crystal	symmetry	method	remark	highest zone-center phonon frequency [cm-1]
Cs1 P1 Zn1	P-6m2	BEEF-vdW	without LO-TO splitting	284